Simulation summary

formula; symmetry; functional; bulk modulus K [GPa]
zirconium niobium silicide ZrNbSi; #62; r²SCAN; 160
SrGa4S7; Pmn21; r²SCAN; 23
lanthanum rhodium telluride La3RhTe2; #139; r2SCAN+rVV10; 56
indium tantalum fluoride In2TaF8; #2; r2SCAN+rVV10; 29
x-Ca2SiO4; #14; r²SCAN; 78
strontium platinum oxide Sr2Pt2O7; #227; r²SCAN; 157
CoIr5; P-62m; r²SCAN; 339
YPdAl6; P4/mmm; r²SCAN; 94
tantalum vanadium carbide Ta5VC6; #12; r²SCAN; 316
Hf2VFe3; R-3m; r²SCAN; 134
scandium aluminum iridium oxide ScAlIrO6; #163; r²SCAN; 187
HfZrZnAl intermetallic; #119; r²SCAN; 112
ScNi4Cu2 intermetallic; #139; r²SCAN; 170
La2Ru5Si4; Fmmm; r²SCAN; 157
C2H14N6O6P2Zn; #43; r2SCAN+rVV10; 31
NaScS2O8; #12; r²SCAN; 36
strontium platinum aluminum phosphide Sr2Pt6AlP; #166; r²SCAN; 123
barium calcium copper fluoride BaCaCuF6; #74; r²SCAN; 73
yttrium aluminum silicide Y3Al3Si; #44; r²SCAN; 73
NiSrPN; #129; r²SCAN; 119
FeCo2Ga4 intermetallic; #139; r²SCAN; 133
SrLaBi intermetallic; #139; r2SCAN+rVV10; 36
cation-ordered orthorhombic TiZnN2; -; r²SCAN; 171
Ti6Pt5Ga intermetallic; #12; r²SCAN; 192
strontium yttrium selenide Sr3YSe4; #65; r2SCAN+rVV10; 56
calcium magnesium copper phosphide Ca3Mg2Cu2P4; #164; r²SCAN; 71
La2MgNi16 intermetallic; #160; r²SCAN; 150
Nb5Ga13; Cmmm; r²SCAN; 138
BaY2Ag3 intermetallic; #123; r²SCAN; 51
C8H7N3O4; P-1; r2SCAN+rVV10; 19
FeWP2O8; #11; r2SCAN+U; 57
cesium copper selenide CsCu5Se3; #51; r²SCAN; 34